Calculated properties

| Formula | System | Method | Remark | Monolayer thickness d between the uppermost atoms of the uncoated substrate and of the molecules, neglecting H [Å] |
|---|---|---|---|---|
| clean Ag(111) | ordered monolayer of the phosphonic acid C6H6F9O3P (R-PO(OH)2 → RPO3H* + ½ H2, R = 1H,1H,2H,2H-perfluorohexyl), 3.47 molecules per square nanometre, with 1 in the computational cell | rev-vdW-DF2 | this kind of calculation missed its lab check | 10.7 |
| bare (110) surface of NiAl | ordered monolayer of the carboxylic acid C5H10O2 (R-COOH → RCOO* + ½ H2, R = butyl), 4.33 molecules per square nanometre, with 1 in the computational cell | rev-vdW-DF2 | this kind of calculation missed its lab check | 6.7 |
| bare Ir(111) | ordered monolayer of the thiol C6H5F9S (R-SH → RS* + ½ H2, R = 1H,1H,2H,2H-perfluorohexyl), 2.62 molecules per nm², 1 per cell | rev-vdW-DF2 | this kind of calculation missed its lab check | 7.7 |
| bare ZrN(100) | ordered monolayer of the carboxylic acid C13H26O2 (R-COOH → RCOO* + ½ H2, R = dodecyl), 4.77 molecules per nm², 1 per cell | rev-vdW-DF2 | this kind of calculation missed its lab check | 16.1 |
| clean Rh(111) | ordered monolayer of the phosphonic acid C6H2F5O3P (R-PO(OH)2 → RPO3H* + ½ H2, R = pentafluorophenyl), 4.02 molecules per square nanometre, with 2 in the computational cell | rev-vdW-DF2 | this kind of calculation missed its lab check | 8.6 |
| clean rutile SnO2(110) | ordered monolayer of the phosphonic acid C11H23O3P (R-PO(OH)2 → RPO3H* + H*, R = undec-10-enyl, H* on a surface anion), 4.66 molecules per square nanometre, with 2 in the computational cell | rev-vdW-DF2 | this kind of calculation missed its lab check; sensitive to the slab's thickness; not every molecule is bonded to the surface; protons moved, so the layer isn't quite the equation's product | 13.8 |
| hexagonal La2O3, clean (0001) surface | ordered monolayer of the thiol C18H38S (R-SH → RS* + H*, R = octadecyl, H* on a surface anion), 4.99 molecules per square nanometre, with 2 in the computational cell | rev-vdW-DF2 | this kind of calculation missed its lab check; includes a rearrangement of the surface | 20.0 |
| bare tetragonal SrTiO3(001), SrO-ended | ordered monolayer of the amine C10H6F17N (R-NH2 → RNH2*, R = 1H,1H,2H,2H-perfluorodecyl), 2.2 molecules per nm², 2 per cell | rev-vdW-DF2 | this kind of calculation missed its lab check | 10.1 |
| bare m-HfO2(001) surface | ordered monolayer of the phosphonic acid C11H26NO3P (R-PO(OH)2 → RPO3H* + H*, R = 11-aminoundecyl, H* on a surface anion), 2.53 molecules per square nanometre, with 2 in the computational cell | rev-vdW-DF2 | this kind of calculation missed its lab check; protons moved, so the layer isn't quite the equation's product; includes a rearrangement of the surface | 8.8 |
| clean Cu(110) | ordered monolayer of the thiol C12H26S (R-SH → RS* + ½ H2, R = dodecyl), 5.58 molecules per square nanometre, with 1 in the computational cell | rev-vdW-DF2 | this kind of calculation missed its lab check; without the metal adatoms that real thiolates bind | 16.4 |
| clean Ni(111) | ordered monolayer of the phosphonic acid C10H6F17O3P (R-PO(OH)2 → RPO3H* + ½ H2, R = 1H,1H,2H,2H-perfluorodecyl), 3.21 molecules per square nanometre, with 1 in the computational cell | rev-vdW-DF2 | this kind of calculation missed its lab check | 13.8 |
| hydroxylated α-Al2O3(0001), with 15.3 bridging OH per nm² | ordered monolayer of the aminosilane C10H16F9NSi (O-H* + R-SiMe2(NMe2) → O-SiMe2R* + HNMe2, R = 1H,1H,2H,2H-perfluorohexyl), 3.41 molecules per nm², 2 per cell | rev-vdW-DF2 | this kind of calculation missed its lab check | 10.4 |
| clean Pt(111) | ordered monolayer of C6H6O (R-OH → RO* + ½ H2, R = phenyl), 4.28 molecules per square nanometre, with 2 in the computational cell | rev-vdW-DF2 | this kind of calculation missed its lab check | 4.9 |
| clean Co(0001) | ordered monolayer of the carboxylic acid C13H23F3O2 (R-COOH → RCOO* + ½ H2, R = 12,12,12-trifluorododecyl), 3.17 molecules per square nanometre, with 1 in the computational cell | rev-vdW-DF2 | this kind of calculation missed its lab check | 12.5 |
| 4H-SiC(0001), with one OH on each top Si atom | ordered monolayer of the aminosilane C16H21NSi (O-H* + R-SiMe2(NMe2) → O-SiMe2R* + HNMe2, R = biphenyl-4-yl), 3.05 molecules per nm², 2 per cell | rev-vdW-DF2 | this kind of calculation missed its lab check; on the hexagonally stacked one of this polytype's two terraces | 8.9 |
| uncoated wurtzite-phase ZnO (10-10) | ordered monolayer of the phosphonic acid C12H24F3O3P (R-PO(OH)2 → RPO3H* + H*, R = 12,12,12-trifluorododecyl, H* on a surface anion), 3.98 molecules per square nanometre, with 2 in the computational cell | rev-vdW-DF2 | this kind of calculation missed its lab check; protons moved, so the layer isn't quite the equation's product | 15.3 |
| bare Pd(111) | ordered monolayer of the phosphonic acid C12H27O3P (R-PO(OH)2 → RPO3H* + ½ H2, R = dodecyl), 4.36 molecules per nm², 2 per cell | rev-vdW-DF2 | this kind of calculation missed its lab check; r2SCAN+rVV10's magnetism here may be an artefact; without spin, though the layer may be magnetic | 14.5 |
| bare MgO(100) | ordered monolayer of the thiol C18H38S (R-SH → RS* + H*, R = octadecyl, H* on a surface anion), 4.55 molecules per nm², 2 per cell | rev-vdW-DF2 | this kind of calculation missed its lab check; protons moved, so the layer isn't quite the equation's product | 20.4 |
| adsorbate-free θ-phase TaN(0001) with Ta as the top layer | ordered monolayer of the thiol C10H5F17S (R-SH → RS* + ½ H2, R = 1H,1H,2H,2H-perfluorodecyl), 2.69 molecules per square nanometre, with 1 in the computational cell | rev-vdW-DF2 | this kind of calculation missed its lab check | 11.0 |
| β-Mo2N, clean (001) surface | ordered monolayer of the thiol C4H10S (R-SH → RS* + ½ H2, R = butyl), 5.54 molecules per square nanometre, with 1 in the computational cell | rev-vdW-DF2 | this kind of calculation missed its lab check; r2SCAN+rVV10's magnetism here may be an artefact | 6.5 |
| clean Al(111) | ordered monolayer of the phosphonic acid C6H7O3P (R-PO(OH)2 → RPO3H* + ½ H2, R = phenyl), 4.84 molecules per square nanometre, with 2 in the computational cell | rev-vdW-DF2 | this kind of calculation missed its lab check | 7.2 |
| clean rutile GeO2(110) | ordered monolayer of the carboxylic acid C7H6O2 (R-COOH → RCOO* + H*, R = phenyl, H* on a surface anion), 3.74 molecules per square nanometre, with 2 in the computational cell | rev-vdW-DF2 | this kind of calculation missed its lab check; sensitive to the slab's thickness | 5.4 |
| clean Nb(110) | ordered monolayer of the thiol C6H6S (R-SH → RS* + ½ H2, R = phenyl), 4.34 molecules per square nanometre, with 2 in the computational cell | rev-vdW-DF2 | this kind of calculation missed its lab check | 6.3 |
| β-Ga2O3, clean (010) surface | ordered monolayer of the thiol C12H26S (R-SH → RS* + H*, R = dodecyl, H* on a surface anion), 1.46 molecules per square nanometre, with 1 in the computational cell | rev-vdW-DF2 | this kind of calculation missed its lab check | 5.7 |
| bare GaN(10-10) | ordered monolayer of the thiol C7H8S (R-SH → RS* + H*, R = benzyl, H* on a surface anion), 2.43 molecules per nm², 2 per cell | rev-vdW-DF2 | this kind of calculation missed its lab check | 4.7 |
| clean rutile TiO2(110) | ordered monolayer of the sulfonic acid C18H38O3S (R-SO3H → RSO3* + H*, R = octadecyl, H* on a surface anion), 2.61 molecules per square nanometre, with 1 in the computational cell | rev-vdW-DF2 | this kind of calculation missed its lab check; sensitive to the slab's thickness | 12.8 |
| hydrogen-terminated silicon (100) 2×1 surface with one hydrogen atom on every dimer atom | ordered monolayer of the alkene C9H10 (Si-H* + R-CH=CH2 → Si-CH2CH2R*, R = benzyl), 3.38 molecules per square nanometre, with 2 in the computational cell | rev-vdW-DF2 | this kind of calculation missed its lab check | 6.9 |
| bare (10-10) surface of AlN | ordered monolayer of the sulfonic acid C12H26O3S (R-SO3H → RSO3* + H*, R = dodecyl, H* on a surface anion), 3.24 molecules per square nanometre, with 1 in the computational cell | rev-vdW-DF2 | this kind of calculation missed its lab check | 12.2 |
| bare RuAl(110) | ordered monolayer of the alcohol C10H5F17O (R-OH → RO* + ½ H2, R = 1H,1H,2H,2H-perfluorodecyl), 2.28 molecules per nm², 2 per cell | rev-vdW-DF2 | this kind of calculation missed its lab check; r2SCAN+rVV10's magnetism here may be an artefact | 10.4 |
| bare m-ZrO2(001) surface | ordered monolayer of the amine C4H11N (R-NH2 → RNH2*, R = butyl), 2.48 molecules per square nanometre, with 2 in the computational cell | rev-vdW-DF2 | this kind of calculation missed its lab check; includes a rearrangement of the surface | 3.6 |
| clean Ti(0001) | ordered monolayer of the amine C6H7N (R-NH2 → RNH2*, R = phenyl), 3.85 molecules per square nanometre, with 2 in the computational cell | rev-vdW-DF2 | this kind of calculation missed its lab check; r2SCAN+rVV10's magnetism here may be an artefact; not every molecule is bonded to the surface; a ring has leant over, and binds through its carbons; without spin, though the layer may be magnetic | 3.7 |
| bare CoSi2(111), ending in a Si-Co-Si trilayer | ordered monolayer of the amine C8H19N (R-NH2 → RNH2*, R = octyl), 4.1 molecules per nm², 2 per cell | rev-vdW-DF2 | this kind of calculation missed its lab check; not every molecule is bonded to the surface | 9.9 |